AgPdBaGe₂ in No. 119 / r²SCAN / 5p-projected electron count per Ba site in the occupied bands 6.0 / occupied Ba 5p band center relative to the Fermi level -13.20 eV / 4d-projected electron count per Pd site in the occupied bands 9.4 / occupied Pd 4d band center relative to the Fermi level -2.85 eV / 4d-projected electron count per Ag site in the occupied bands 9.8 / occupied Ag 4d band center relative to the Fermi level -5.13 eV
V4Pt5Zn in P4/mmm / r²SCAN / enthalpy of formation -0.64 eV atom⁻¹
Zn₄Cu₇Pd in No. 2 / r²SCAN / cell volume per atom 12.4 Å³ per atom
CuRh₄Mg₅ in No. 123 / r²SCAN / average Bader volume of Mg 5.3 Å^3 / average Bader volume of Rh 24.9 Å^3 / average Bader volume of Cu 22.1 Å^3
Al₅Ni₂Y in No. 139 / r²SCAN / unscreened free-carrier plasma energy ħω_p 5.40 eV / minimum Drude plasma frequency over polarization directions 4.37 eV / lowest plasmon excitation energy 16.28 eV / total solar absorptance of an opaque surface 42 % / luminous transmittance of a 10 nm thick film 29 % / hyperbolic bandwidth 0.00 eV
CrTiSi₄ in No. 3 / r²SCAN / stiffness coefficient c44 126 GPa / stiffness coefficient c55 153 GPa / stiffness coefficient c66 131 GPa / stiffness coefficient c15 -5.3 GPa / stiffness coefficient c25 1.0 GPa / stiffness coefficient c35 -3.0 GPa
AgNi₄Nb in No. 216 / r²SCAN / reflectance (λ = 450 nm) 57 % / reflectance (λ = 550 nm) 57 % / reflectance (λ = 633 nm) 60 % / reflectance (λ = 650 nm) 62 %
VTi₂C₂ in No. 12 / r²SCAN (remark: metallic, and in good metals electrons carry most of the heat) / ratio of bulk modulus to shear modulus 1.48 / longitudinal sound velocity 8.73 km/s / shear-wave speed cs 5.21 km/s / mean sound velocity vm 5.77 km/s / Debye temperature (ΘD) 760 K / κ_min 2.1 W/m·K
C₅H₉NO₂ in No. 19 / r2SCAN+rVV10 / average Bader volume of C 7.3 Å^3 / average Bader volume of H 5.3 Å^3 / average Bader volume of O 17.4 Å^3 / average Bader volume of N 10.6 Å^3
Ir₃NiTi₄ in No. 139 / r²SCAN / d ln μ/d ln V of the magnetic moment μ 9.51 / bulk modulus of elasticity 217 GPa
MgDy₂Ge₂ in No. 127 / r²SCAN / worst-axis ρ0λ 47.1 ×10⁻¹⁶ Ω m²
UMnLi₂Se₄ in No. 10 / r²SCAN / b-axis electron effective mass 2.8 m₀ / effective electron mass in the a direction 3.1 m₀
TaBi₆O₁₂ in No. 148 / r²SCAN / worst-axis ρ0λ 78.8 ×10⁻¹⁶ Ω m²
Ga₂Ca₅P₆ in No. 55 / r²SCAN / enthalpy of formation -1.13 eV atom⁻¹
Cu₅PdSc₆ in No. 65 / r²SCAN / stiffness coefficient c11 158 GPa / stiffness coefficient c12 66.5 GPa / stiffness coefficient c13 74.4 GPa / stiffness coefficient c22 159 GPa / stiffness coefficient c23 74.1 GPa / stiffness coefficient c33 150 GPa
Ti₂PS₁₀ in No. 18 / r2SCAN+rVV10 / enthalpy of formation -0.77 eV atom⁻¹